First-principles data

When Cs2O (space group Pnma) is calculated with DFT-r2SCAN (remark: doubtful), the mean nearest-neighbour (NN) spacing is 2.721 angstrom, the a-axis lattice constant is 6.975 angstrom and the minimum pair distance r_min around Cs sites is 2.702 angstrom.
We ran DFT-PBEsol on WGe₃O₈ (space group C2) (using the WSi₃O₈ cell parameters) and found that its mean nearest-neighbour (NN) spacing is 1.774 angstrom and its avg. NN distance at the Ge site (4 neighbors) is 1.770 angstrom.
We ran DFT-PBE on HfNbO4 (space group Pc) (on the lattice of HfVO4) and found that its mean nearest-neighbour (NN) spacing is 2.023 angstrom and its avg. NN distance at the Nb site (5 neighbors) is 2.034 angstrom.
We ran DFT-PBE on GaAlSb₂ (gallium aluminum antimonide) (space group Pmc2₁) ([100], [010] shear strain component = +1.8%) and found that its mean nearest-neighbour (NN) spacing is 2.686 angstrom, its distance from aluminum to the closest atom in its first coordination shell is 2.686 angstrom and its longest Al–neighbour distance in the first coordination sphere is 2.705 angstrom.
When Mg₃Zn₂O₅ (magnesium zinc oxide) (space group C2/m) (+3% strain along the [001] axis, no transverse cell relaxation) is calculated with DFT-PBEsol, the mean nearest-neighbour (NN) spacing is 2.126 angstrom, the distance from oxygen to the closest atom in its first coordination shell is 2.108 angstrom and the longest O–neighbour distance in the first coordination sphere is 2.160 angstrom.
We ran DFT-PBEsol on tetragonal ruthenium sesquisilicide (-4.5% strain along the [001] axis, no transverse cell relaxation) and found that its mean nearest-neighbour (NN) spacing is 2.288 angstrom, its distance from ruthenium to the closest atom in its first coordination shell is 2.265 angstrom and its longest Ru–neighbour distance in the first coordination sphere is 2.992 angstrom.
When AgSe₃ (silver selenide) (space group P4/mmm) is calculated with PBE+D3(BJ) (remark: doubtful), the mean nearest-neighbour (NN) spacing is 2.611 angstrom.
We ran DFT-PBE on Ge3C (space group P3m1) (+3.38% shear strain between [11-20] and [1-100]) and found that its mean nearest-neighbour (NN) spacing is 2.163 angstrom, its distance from carbon to the closest atom in its first coordination shell is 2.007 angstrom and its longest C–neighbour distance in the first coordination sphere is 2.228 angstrom.
We ran DFT-PBE on TiWO₅ (titanium tungsten oxide) (space group Pc) (using the HfWO₅ cell parameters) and found that its mean nearest-neighbour (NN) spacing is 1.810 angstrom and its avg. NN distance at the Ti site (5 neighbors) is 2.024 angstrom.
We ran DFT-PBEsol on InAlO₃ (indium aluminum oxide) (space group R3c) (+2% strain along the [11̄00] axis, no transverse cell relaxation) and found that its mean nearest-neighbour (NN) spacing is 1.948 angstrom, its distance from aluminum to the closest atom in its first coordination shell is 1.899 angstrom and its longest Al–neighbour distance in the first coordination sphere is 2.022 angstrom.
When barium manganese fluoride (space group Cmc2₁) (using the BaCuF₄ cell parameters) is calculated with DFT-PBE, the mean nearest-neighbour (NN) spacing is 2.157 angstrom and the avg. NN distance at the Mn site (6 neighbors) is 2.107 angstrom.
When Ba₂SrPbO (barium strontium lead oxide) (space group P4/mmm) ((001) in-plane biaxial strain of +3.6%, no out-of-plane cell relaxation) is calculated with DFT-PBE, the mean nearest-neighbour (NN) spacing is 2.975 angstrom, the distance from lead to the closest atom in its first coordination shell is 3.887 angstrom and the longest Pb–neighbour distance in the first coordination sphere is 4.033 angstrom.
We ran DFT-PBEsol on HfTiO4 (space group I41/amd) (on the lattice of HfSiO4) and found that its mean nearest-neighbour (NN) spacing is 1.785 angstrom and its avg. NN distance at the Ti site (4 neighbors) is 1.738 angstrom.
When HgIn2As2Br2 (space group C2) (+3.38% shear strain between [001] and [010]) is calculated with DFT-PBE, the mean nearest-neighbour (NN) spacing is 2.634 angstrom, the distance from bromine to the closest atom in its first coordination shell is 2.707 angstrom and the longest Br–neighbour distance in the first coordination sphere is 2.877 angstrom.
We ran DFT-PBEsol on YGaAl₂N₄ (yttrium gallium aluminum nitride) (space group P4̄2m) ([110], [001] shear strain component = +1.8%) and found that its mean nearest-neighbour (NN) spacing is 1.966 angstrom, its distance from aluminum to the closest atom in its first coordination shell is 1.927 angstrom and its longest Al–neighbour distance in the first coordination sphere is 1.935 angstrom.
We ran DFT-PBEsol on Ag₃Cu₃SnGe (silver copper tin germanide) (space group Pmm2) (using the Ag₃Cu₃SnSb cell parameters) and found that its mean nearest-neighbour (NN) spacing is 2.715 angstrom and its avg. NN distance at the Ge site (12 neighbors) is 2.801 angstrom.
We ran DFT-PBE on Ti₄Si₃Ge (space group P2/m) (+1.5% strain along the [100] axis, no transverse cell relaxation) and found that its mean nearest-neighbour (NN) spacing is 2.621 angstrom, its distance from silicon to the closest atom in its first coordination shell is 2.597 angstrom and its longest Si–neighbour distance in the first coordination sphere is 3.074 angstrom.
When ZnCdSeTe (space group R3m) (using the PbZnSeTe cell parameters) is calculated with DFT-PBEsol, the mean nearest-neighbour (NN) spacing is 2.788 angstrom and the avg. NN distance at the Cd site (6 neighbors) is 3.022 angstrom.
When a sheet of WMoS2Se2 (+3.2% uniaxial strain along a shortest lattice vector, other dimensions held) is calculated with DFT-PBE, the mean nearest-neighbour (NN) spacing is 2.461 angstrom, the thickness t measured between outermost atomic centres is 3.344 angstrom, the distance from sulfur to the closest atom in its first coordination shell is 2.414 angstrom and the longest S–neighbour distance in the first coordination sphere is 2.441 angstrom.
We ran DFT-PBEsol on nickel monosilicide (space group Pmmn) (+2.4% strain along the [010] axis, no transverse cell relaxation) and found that its mean nearest-neighbour (NN) spacing is 2.332 angstrom, its distance from silicon to the closest atom in its first coordination shell is 2.332 angstrom and its longest Si–neighbour distance in the first coordination sphere is 2.394 angstrom.
When Ti₅SiN₈ (space group R3̄m) (using the Ge₅SiN₈ cell parameters) is calculated with DFT-PBE, the mean nearest-neighbour (NN) spacing is 1.917 angstrom and the mean distance between the Ti site and its first-shell neighbors is 1.982 angstrom.
When Fe3Co2Pt (space group P2/m) (+1.5% biaxial strain in the (001) plane, other dimensions held) is calculated with DFT-PBE, the mean nearest-neighbour (NN) spacing is 2.471 angstrom, the distance from platinum to the closest atom in its first coordination shell is 2.628 angstrom and the longest Pt–neighbour distance in the first coordination sphere is 2.713 angstrom.
We ran rev-vdW-DF2 on Ge₂NBr (space group Pmn2₁) (using the Ge₂NCl cell parameters) and found that its mean nearest-neighbour (NN) spacing is 2.172 angstrom and its avg. NN distance at the Br site (2 neighbors) is 2.649 angstrom.
When Ga7N2P5 (space group R3m) (+1.5% biaxial strain in the (0001) plane, other dimensions held) is calculated with DFT-PBEsol, the mean nearest-neighbour (NN) spacing is 2.202 angstrom, the distance from gallium to the closest atom in its first coordination shell is 1.936 angstrom and the longest Ga–neighbour distance in the first coordination sphere is 2.360 angstrom.